Calculated properties

Task: estimate the MACE-MPA-0 (machine-learned potential) result for the (001) surface of monoclinic wolframite scandium niobate (7.6 Å slab).
Answer: surface energy 1.17 J/m²

Task: estimate the PBE result for the (001) surface of monoclinic YNbO<sub>4</sub> (yttrium niobate) (P2/c) (7.9 Å slab) (remark: doubtful: it includes the strain energy of another functional's geometry).
Answer: surface energy 0.77 J/m²

Q: What does LDA give for the (11-20) surface of hexagonal Sc<sub>2</sub>Al (P6<sub>3</sub>/mmc) (4.9 Å slab) (remark: doubtful: it includes the strain energy of another functional's geometry)?
A: The surface energy is 1.40 J/m².

Q: What does WC give for the (10-10) surface of wurtzite CdTe (P63mc) (7.9 Å film) (remark: doubtful: it includes the strain energy of another functional's geometry)?
A: The surface energy is 0.30 J/m².

Task: estimate the PET-OMAD-S (machine-learned potential) result for the (11-20) surface of α-germanium telluride (4.2 Å slab).
Answer: surface energy 0.28 J/m²

Task: estimate the PET-OMat-S (machine-learned potential) result for the (010) surface of monoclinic ordered Si<sub>1.5</sub>Ge<sub>0.5</sub>C (Cc) (15.1 Å slab).
Answer: surface energy 1.32 J/m²

Q: What does MACE-MPA-0 (machine-learned potential) give for the (110) surface of Hg2CuTi-type Cr<sub>2</sub>CoAl (4.0 Å slab)?
A: The surface energy is 1.97 J/m².

Q: What does PET-OMAD-S (machine-learned potential) give for the (10-10) surface of trigonal GaSc<sub>2</sub>N<sub>3</sub> (P-3m1) (8.2 Å slab)?
A: The surface energy is 2.80 J/m².

Q: What does r²SCAN give for the (110) surface of Ti2HfCN2 (I4/mmm) (6.6 Å film) (remark: doubtful: it includes the strain energy of another functional's geometry)?
A: The surface energy is 1.39 J/m².

Q: What does PBE give for the (10-10) surface of trigonal CV<sub>2</sub> (P-3m1) (7.5 Å slab) (remark: doubtful: it includes the strain energy of another functional's geometry)?
A: The surface energy is 3.44 J/m².

Task: estimate the PET-OMat-S (machine-learned potential) result for the (100) surface of CoPd (Pmmn) (6.6 Å film).
Answer: surface energy 1.76 J/m²

Q: What does r²SCAN give for the (11-20) surface of rhombohedral TiNiSi<sub>4</sub> (R-3m) (3.6 Å slab)?
A: The surface energy is 1.55 J/m².

Task: estimate the PBEsol result for the (110) surface of cubic Li<sub>2</sub>AgAl (F-43m) (4.4 Å slab).
Answer: surface energy 0.88 J/m²

Q: What does LDA give for the (100) surface of orthorhombic BAl<sub>2</sub>As<sub>2</sub>Sb (Imm2) (3.9 Å slab) (remark: doubtful: it includes the strain energy of another functional's geometry)?
A: The surface energy is 0.80 J/m².

Task: estimate the PBEsol result for the (0001) surface of trigonal MoAlSi (P3<sub>2</sub>12) (8.8 Å slab).
Answer: surface energy 2.30 J/m²

Q: What does PET-OMAD-S+D3(BJ) (machine-learned potential) give for the (010) surface of orthorhombic AlBN<sub>2</sub> (Pmc2<sub>1</sub>) (10.0 Å slab)?
A: The surface energy is 3.25 J/m².